Simulation summary

harmonic transition-state theory on RPBE//rev-vdW-DF2 gives Al–H bond cleavage in adsorbed AlH on Ru(0001), leaving Al* and H* a log₁₀(k_−1/s⁻¹), reverse step, per site with θ = 1 for each reacting adsorbate, T = 300 °C of 11.6.
r2SCAN+rVV10 predicts that Ca-doped tetragonal (P42/nmc) Hf0.5Zr0.5O2 with Ca on 9.38% of cation sites and compensating vacancies on 4.69% of O sites (σ = 0, single SQS configuration, Zr15Hf14Ca3O61) (remark: not checked against measurements; the tetragonal cell is distorted, and is tetragonal only on average; nearer to cubic than to tetragonal) has a K_VRH of 204 GPa and a G_VRH of 76 GPa.
GGA-PBEsol predicts that Ni2GeP [Pbcm] (r2SCAN structure, axes c < b < a) has a Sharvin conductance per unit area through the (001) plane of 0.811 ×10¹⁵ S/m², a Sharvin conductance per unit area through the (100) plane of 0.659 ×10¹⁵ S/m², a Sharvin conductance per unit area through the (010) plane of 0.816 ×10¹⁵ S/m², a Sharvin conductance per unit area through the (110) plane of 0.760 ×10¹⁵ S/m², a Sharvin conductance per unit area through the (101) plane of 0.728 ×10¹⁵ S/m² and a Sharvin conductance per unit area through the (011) plane of 0.755 ×10¹⁵ S/m².
r2SCAN-D4//ωB97X-D3(BJ) predicts that the gas-phase dissociation SiF(OMe)3 → SiF(OMe)2 + OCH3 (remark: not checked against measurements) has an energy required to break the bond at T = 0 K of 4.98 eV.